FeB-type titanium monosilicide(001) surface (slab thickness = 7.4 Å) was studied in GGA-PBE, where its specific surface energy equals 2.4 J/m^2. orthorhombic ZrTiSi₂(100) surface (Pmn2₁) (slab thickness = 5.6 Å) was studied in GGA-PBE, where its specific surface energy equals 1.8 J/m^2. Within SCAN, bcc molybdenum(111) surface (slab thickness = 5.4 Å) (remark: doubtful: it includes the strain energy of another functional's geometry) is found to have a specific surface energy of 3.3 J/m^2. Measurements on Mo (bcc, Im-3m) find a mean surface energy of 2.2 J/m². Within GGA-PBE, orthorhombic Pd₂GeSi(100) surface (Pmn2₁) (slab thickness = 3.5 Å) is found to have a specific surface energy of 1.0 J/m^2. Within WC, monoclinic Ga₂Al₂P₃As(010) surface (Cm) (slab thickness = 9.8 Å) (remark: doubtful: it includes the strain energy of another functional's geometry) is found to have a specific surface energy of 0.8 J/m^2. Within GGA-PBEsol, the (010) surface of monoclinic KO3Cl (P21/m) (11.2 Å film) is found to have a specific surface energy of 0.2 J/m^2. hexagonal HfMoN₂(112̄0) surface (P6̄m2) (slab thickness = 4.5 Å) was studied in PET-OMat-S (machine-learned potential), where its specific surface energy equals 1.2 J/m^2. Within GGA-PBEsol, the (100) surface of CoPtNi (P4/nmm) (6.6 Å film) (remark: doubtful) is found to have a specific surface energy of 2.5 J/m^2. The (100) surface of In3PAsSb (Imm2) (6.5 Å film) was studied in GGA-PBE (remark: doubtful: it includes the strain energy of another functional's geometry), where its specific surface energy equals 0.5 J/m^2. alpha-germanium monotelluride(112̄0) surface (slab thickness = 10.6 Å) was studied in DFT-LDA, where its specific surface energy equals 0.5 J/m^2. Within GGA-PBE, the (001) facet of tetragonal magnesium tantalate (MgTa₂O₆) (P4₂/mnm) (slab thickness = 4.6 Å) is found to have a specific surface energy of 2.5 J/m^2. orthorhombic BaSrCuO₃(100) surface (Pmmn) (slab thickness = 3.7 Å) was studied in GGA-PBE, where its specific surface energy equals 0.6 J/m^2. Within GGA-PBEsol, orthorhombic LaTiSi₂(100) surface (Pmn2₁) (slab thickness = 9.3 Å) is found to have a specific surface energy of 1.2 J/m^2. The (100) facet of tetragonal lithium orthothiophosphate (Li₃PS₄) (I4̄2m) (slab thickness = 8.3 Å) was studied in r2SCAN+rVV10, where its specific surface energy equals 0.6 J/m^2. Within r2SCAN meta-GGA, trigonal CdHgSeTe(112̄0) surface (P3m1) (slab thickness = 4.5 Å) (remark: doubtful: it includes the strain energy of another functional's geometry) is found to have a specific surface energy of 0.2 J/m^2. The (0001) surface of hcp Fe (P63/mmc) (5.8 Å film) was studied in GGA-PBEsol (remark: doubtful), where its specific surface energy equals 3.3 J/m^2. In experiments on Fe (phase not stated), the mean surface energy is 2.1 J/m² (generally measured just below melting point).